DFT results

According to LAK on r2SCAN geometries, an O atom (bonded to 2 In, 1 Ga and 1 Zn; 3.95 Å from the defect) at an O vacancy holding two H (charge 0; as two H on metals; the missing O was bonded to 3 Zn; nearest metals Zn at 1.6 Å, Zn at 2.1 Å, Zn at 2.3 Å, Zn at 3.1 Å and In at 3.7 Å) in amorphous InGaZnO₄ quenched at 270 K/ps (remark: such values missed their lab check; a learned potential made the glass) has a C_Q (e²qQ/h) of ¹⁷O of -2.87 MHz.